First-principles data

With RPBE, we obtain for Ru migration by the vacancy mechanism in Au (Fm-3m) (path: the lowest for long-range travel, on Au's site, paired with a vacancy of Au) (remark: a rival form or path lies close; the same calculation in PBEsol missed its lab check) a lowest principal component of the activation elastic dipole tensor, transition state minus the orientation average of the ground state (positive if the crystal expands) of 2.1 eV, an intermediate principal value of the saddle-point elastic dipole tensor relative to the orientation-averaged ground state (positive = expansive) of 2.5 eV and a max. principal value of the migration dipole tensor, transition state minus orientational average of the ground state (> 0 for expansion) of 8.0 eV.